Calculated properties

orthorhombic Hf2Rh5Sb in Pbam was studied in HSE06, where its calculated band gap equals 0.0 eV. Within HSE06, monoclinic Li2Pb3PuS6 in C2/m is found to have a calculated band gap of 1.2 eV. Within r²SCAN, tetragonal ScNi15Zn4 in P4/mmm is found to have a calculated band gap of 0.0 eV. orthorhombic TlEr2Cu3S5 in Cmcm was studied in HSE06 (remark: 4f levels left out), where its calculated band gap equals 2.3 eV. Within HSE06, rhombohedral Li2TlAsBr6 in R-3 is found to have a calculated band gap of 3.0 eV. orthorhombic AgHg2AsO4 in Pbam was studied in HSE06, where its calculated band gap equals 1.9 eV. monoclinic Li2Tl2PuSe4 in C2/m was studied in HSE06, where its calculated band gap equals 1.1 eV. Within r²SCAN, tetragonal Pd6SnSbTe in I4mm is found to have a calculated band gap of 0.0 eV.